Computed values

## LiBiNb2O6 (P4/mmm)
r²SCAN results
density of states within about 0.2 eV of the Fermi level: 0.390 states/eV per atom

## orthorhombic CrTi2HfN4 (Pmmm), +1% equibiaxial strain in (001)
GGA-PBE results
density of states within about 0.2 eV of the Fermi level: 0.400 states/eV per atom
spin polarisation near the Fermi level: -5.83 %
largest spin moment on one atom: 2.015 μB

## tetragonal AlGa (P4/mmm), P = 6 GPa
GGA-PBEsol results
remark: doubtful
density of states within about 0.2 eV of the Fermi level: 0.362 states/eV per atom

## Re2SSe3 (P3m1)
rev-vdW-DF2 results
density of states within about 0.2 eV of the Fermi level: 0.767 states/eV per atom

## monoclinic Ag5PdSn2 (Pm)
GGA-PBE results
density of states within about 0.2 eV of the Fermi level: 0.302 states/eV per atom

## rhombohedral Mn4SiGe3 (R3)
GGA-PBE results
density of states within about 0.2 eV of the Fermi level: 0.596 states/eV per atom
spin polarisation near the Fermi level: -2.35 %
largest spin moment on one atom: 2.026 μB

## rhombohedral SrAg2ZrSn2 (R3m)
WC results
density of states within about 0.2 eV of the Fermi level: 0.197 states/eV per atom

## rhombohedral ZrTaC2 (R-3m)
GGA-PBE results
density of states within about 0.2 eV of the Fermi level: 0.290 states/eV per atom
mean Fermi velocity: 7.126 10⁵ m/s